First-principles data

AgCuF6 in R-3 / HISS / volume: 12.8 Å³/atom